Simulation summary

Compound  Space group  Method  Remark  Bulk modulus [GPa]
orthorhombic CrAl2Ga2 intermetallic  Fmmm, No. 69  LDA  -  103
La3Ni2Au  P4/mmm  BEEF-vdW  -  62
orthorhombic In2BiSbO8  Immm, No. 71  PBEsol  -  159
trigonal SnPtS2Te2  P3m1, No. 156  rVV10  doubtful: it relaxed to a cell whose proportions differ from the given one's by over 8%  43
tetragonal cobalt ruthenium silicide Co2RuSi2  I4/mmm, No. 139  HSE06  -  230
orthorhombic magnesium cadmium zinc telluride MgCdZn4Te6  Pmm2, No. 25  PBEsol  -  46
trigonal In2AlP2As  P-3m1, No. 164  PBEsol  -  86
cubic IrCu intermetallic  Pm-3m, No. 221  HSE12  -  254
trigonal Ba3SSe2  P-3m1, No. 164  PET-OMAD-S (machine-learned potential)  -  40
cubic Al4PN3  Pm-3m, No. 221  LDA  -  193
HgZnS2  Pna21  Stillinger-Weber (force field)  -  70
cubic calcium mercury silicide Ca2HgSi  Fm-3m, No. 225  MACE-MPA-0 (machine-learned potential)  -  40
trigonal HfNb3C2N2  P3m1, No. 156  MACE-MPA-0 (machine-learned potential)  -  251
In4P3Sb  P-43m  PET-OMat-S+D3(BJ) (machine-learned potential)  -  56
cubic BaSrMnTeO6  F-43m, No. 216  HSE12s  not the ground state  137
monoclinic CaOBr  C2/m, No. 12  MACE-MPA-0+D3(BJ) (machine-learned potential)  -  21